Calculated properties

When substitutional N at the O site in amorphous InGaZnO₄ quenched at 3 K/ps (3-fold O site, pre-defect distances 1.84/1.86 Å to Ga and 2.20 Å to In) is calculated with DD-PBE0 (remark: a learned potential made the glass; not checked against measurements, and a related check on crystals missed; one site in one model; includes a lasting rearrangement of the glass), the (1+/1-) transition level below the conduction band is 1.66 eV and the (1+/1-) transition level above the valence band is 2.01 eV.
When the N dopant at the O site of amorphous Ga-Zn-O with cation ratio Ga:Zn = 1:5 (3-fold O site, pre-defect distances 1.80/1.82 Å to Ga and 1.96 Å to Zn) is calculated with DD-PBE0 (remark: a learned potential made the glass; not checked against measurements, and a related check on crystals missed; one site in one model; includes a lasting rearrangement of the glass), the (1+/1-) transition level below the conduction band is 1.65 eV and the (1+/1-) transition level above the valence band is 2.00 eV.
We ran HSE06 on H_i in a-In-Ga-Zn-O (In:Ga:Zn = 2:1:3) (structure 3, 162 atoms per cell) (remark: a learned potential made the glass; not checked against measurements; the RPA puts such levels lower in energy) and found that its +1/-1 charge-state transition level measured downward from the CBM (each charge at its preferred site, non-hydride configurations excluded at -1) is -0.86 eV and its thermodynamic (+1/-1) level measured downwards from the conduction band minimum, with the site optimized separately for each charge state is -0.65 eV.
When an interstitial O2 molecule in amorphous In-Zn oxide (In:Zn = 1:5) (at a site beside a void where it rests at charge 0 as a triplet O2 molecule, with O bonded to no metal, and O bonded to Zn at 2.27 Å) is calculated with HSE06 (remark: a learned potential made the glass; not checked against measurements, and a related check on crystals missed; one site in one model), the (0/2-) transition level below the conduction band is 0.94 eV, the (0/1-) acceptor level below the conduction band is 0.92 eV and the (1-/2-) double acceptor level below the conduction band is 0.97 eV.
When V_O defect in amorphous In-Ga-Zn oxide, In/Ga/Zn = 4/2/3 (structure 2, 168 atoms per cell) is calculated with HSE06 (remark: a learned potential made the glass; not checked against measurements; the RPA puts such levels lower in energy), the thermodynamic (+2/0) level measured downwards from the conduction band minimum, with the site optimized separately for each charge state is -0.12 eV.
When oxygen interstitial (O_i) in amorphous In-Ga oxide with In:Ga = 1:1 (at a site where it rests at charge 0 as a peroxide ion, with O bonded to Ga at 1.92 Å, Ga at 2.08 Å, In at 2.56 Å, and O bonded to Ga at 2.07 Å, In at 2.12 Å) is calculated with HISS (remark: a learned potential made the glass; not checked against measurements, and a related check on crystals missed; a single hole may be bound too weakly; one site in one model), the (0/1-) acceptor level below the conduction band is 0.90 eV, the (1-/2-) double acceptor level below the conduction band is 1.30 eV, the (0/1-) acceptor level above the valence band is 2.89 eV and the (1-/2-) double acceptor level above the valence band is 2.48 eV.
When one N atom replacing one O atom in amorphous In-Ga-Zn oxide (In:Ga:Zn atomic ratio 1:3:2) (fourfold-coordinated O site, originally 1.79 Å from Ga, 1.94 and 2.10 Å from two Zn, 2.41 Å from In) is calculated with HSE06 (remark: a learned potential made the glass; not checked against measurements, and a related check on crystals missed; a single hole may be bound too weakly; one site in one model), the (0/1-) acceptor level below the conduction band is 1.03 eV and the (0/1-) acceptor level above the valence band is 1.78 eV.
When interstitial O₂ in a-InGaZnO with In:Ga:Zn = 1:2:1 (void-adjacent site average) is calculated with HISS (remark: a learned potential made the glass; not checked against measurements, and a related check on crystals missed), the (0/2-) transition level below the conduction band is 1.10 eV, the (0/1-) acceptor level below the conduction band is 1.25 eV and the (1-/2-) double acceptor level below the conduction band is 0.95 eV.